Task: estimate the GGA-PBE result for a Cd-on-Tl substitution (Cd(Tl)) in LiPd₂Tl [I4/mmm, No. 139] (substitution level 1/8).
Answer: substitution energy -0.3 eV

Q: What does GGA-PBEsol give for a Cl-on-O substitution (Cl(O)) in sinoite (disilicon dinitride oxide) (substitution level 1/6)?
A: The substitution energy is 6.4 eV.

Task: estimate the revPBE+D3(BJ) result for a Hg-on-Na substitution (Hg(Na)) in sodium lanthanum oxide (NaLaO₂) [R3̄m, No. 166] (substitution level 1/7) (remark: doubtful: it includes the strain energy of another functional's geometry).
Answer: substitution energy 3.2 eV

Task: estimate the PBE+D3(BJ) result for a Te-on-Sb substitution (Te(Sb)) in ordered AlP₀.₅Sb₀.₅ [P4̄m2, No. 115] (substitution level 1/8) (remark: doubtful).
Answer: substitution energy 0.0 eV

Q: What does GGA-PBE give for As substituting for S (site 1 of 4) in Pb5Sn2S4Se3 [C2] (1 in 8) (remark: doubtful: it includes the strain energy of another functional's geometry)?
A: The substitution energy is 1.2 eV.

Q: What does AM05 give for an As-on-C substitution (As(C)) in ScAlCO [R3̄m, No. 166] (substitution level 1/8) (remark: doubtful: it includes the strain energy of another functional's geometry)?
A: The substitution energy is 1.0 eV.

Q: What does PW91 give for a P-on-S substitution (P(S)) in ordered GaSe₀.₅S₀.₅ [P6₃mc, No. 186] (-1.5% biaxial strain in the (0001) plane, 1/8 doping) (remark: doubtful: it includes the strain energy of another functional's geometry)?
A: The substitution energy is 1.9 eV.

Q: What does MACE-MPA-0 (machine-learned potential) give for a Sn-on-Nb substitution (Sn(Nb)) in SbNbTe₄ [P2/m, No. 10] (substitution level 1/4) (remark: doubtful: it relaxed to a cell whose proportions differ from the given one's by over 8%)?
A: The substitution energy is 0.5 eV.

Q: What does r2SCAN meta-GGA give for a Cl-on-S substitution (Cl(S)) in antifluorite potassium sulfide (substitution level 1/8) (remark: doubtful: it includes the strain energy of another functional's geometry)?
A: The substitution energy is 0.3 eV.

Task: estimate the MACE-MPA-0 (machine-learned potential) result for a Se-on-Cl substitution (Se(Cl)) (9-fold site) in ordered Ba₀.₅Sr₀.₅FCl [Imma, No. 74] (substitution level 1/8).
Answer: substitution energy 2.7 eV

Task: estimate the GGA-PBE result for a P-on-Te substitution (P(Te)) in Pb₃SSeTe [P3m1, No. 156] (substitution level 1/4) (remark: doubtful).
Answer: substitution energy 1.6 eV

Q: What does r2SCAN meta-GGA give for a Ta-on-Hf substitution (Ta(Hf)) (site 2 of 3) in Hf₅TiN₆ [P3̄m1, No. 164] (substitution level 1/20)?
A: The substitution energy is 1.7 eV.

Task: estimate the LAK result for an As-on-Ge substitution (As(Ge)) in Hf₃Ge₂ [P4/mbm, No. 127] (substitution level 1/12) (remark: doubtful: it includes the strain energy of another functional's geometry).
Answer: substitution energy -0.5 eV

Q: What does PET-OMAD-S (machine-learned potential) give for a Pb-on-Zr substitution (Pb(Zr)) in ordered Hf₀.₅Zr₀.₅N [R3̄m, No. 166] (substitution level 1/7)?
A: The substitution energy is 6.6 eV.

Q: What does SCAN give for a S-on-As substitution (S(As)) in Sb₃AsSe₃ [R3m, No. 160] (substitution level 1/4) (remark: doubtful: it includes the strain energy of another functional's geometry)?
A: The substitution energy is 1.5 eV.

Task: estimate the GGA-PBE result for a P-on-Se substitution (P(Se)) (next to 2 Sn and 1 Zr) in ZrSnS₂Se₂ [Pm, No. 6] (substitution level 1/8) (remark: doubtful: it includes the strain energy of another functional's geometry).
Answer: substitution energy 1.7 eV

Task: estimate the GGA-PBE result for Al substituting for Si (site 4 of 9) in Ge7Si9 [P3m1] (1 in 27).
Answer: substitution energy 0.3 eV

Task: estimate the PET-OMat-S (machine-learned potential) result for a Zn-on-Cu substitution (Zn(Cu)) in CuAu-type copper indium sulfide (substitution level 1/8).
Answer: substitution energy -0.3 eV

Task: estimate the r2SCAN meta-GGA result for a N-on-O substitution (N(O)) (next to 1 Hf and 2 W) in ordered Hf₀.₅Ti₀.₅WO₄ [Cmmm, No. 65] (substitution level 1/16).
Answer: substitution energy 3.0 eV

Q: What does GGA-PBEsol give for an As-on-Ge substitution (As(Ge)) in Mn₂IrGe [F4̄3m, No. 216] (substitution level 1/8)?
A: The substitution energy is 0.7 eV.

Task: estimate the GGA-PBEsol result for Bi substituting for Mo (site 1 of 2) in WMo3S8 [Imm2] (1 in 6) (remark: doubtful: it includes the strain energy of another functional's geometry).
Answer: substitution energy 6.7 eV

Task: estimate the MACE-MPA-0 (machine-learned potential) result for a Nb-on-Zr substitution (Nb(Zr)) (site 2 of 4) in ordered Hf₀.₁₂₅Zr₀.₈₇₅N [C2/m, No. 12] (substitution level 1/14).
Answer: substitution energy 1.5 eV

Q: What does PET-OMat-S (machine-learned potential) give for a Ga-on-Cd substitution (Ga(Cd)) (site 2 of 3) in ordered Mg₀.₂₅Cd₀.₇₅Te [R3m, No. 160] (substitution level 1/12)?
A: The substitution energy is 0.7 eV.

Q: What does GGA-PBEsol give for Pb substituting for In in Sc3In2N5 [C2/m] (1 in 6)?
A: The substitution energy is 2.5 eV.